Simulation summary

Within DFT-HSE06, Te on Sb's site in Al8SbAs7 [F-43m] (an ordered alloy) is found to have a distance from the Te atom to its nearest neighbour, Al (charge +1) of 2.67 Å and a displacement of the Te atom from the lattice site (charge +1) of 0.01 Å.